DFT results

Crystal, Space group, System, Functional, Remark, Result
alpha-zinc metaphosphate, -, "point defect Cl_{O}, site 8f at 0.15 0.26 0.19", r²SCAN with HSE06 band edges, -, transition level ε(+/-) measured from the VBM 4.82 eV; transition level ε(+/-) measured down from the CBM 2.26 eV
1:2 ordered perovskite barium magnesium niobate, -, point defect H_{i}, HSE06, further charges may be stable, transition level ε(+/0) measured from the VBM 3.92 eV; transition level ε(+/0) measured down from the CBM 0.36 eV
zircon-type hafnium silicate, -, Al_{Si}–N_{O} center, r2SCAN, the host may rearrange around Al_Si–N_O(+2), transition level ε(3+/2+) measured from the VBM 1.20 eV; transition level ε(2+/-) measured from the VBM 1.32 eV
SrO2, C2/c, N on O's site, HSE06, -, transition level ε(+/0) measured from the VBM 1.42 eV; transition level ε(+/0) measured down from the CBM 3.75 eV; transition level ε(0/-) measured from the VBM 3.20 eV; transition level ε(0/-) measured down from the CBM 1.97 eV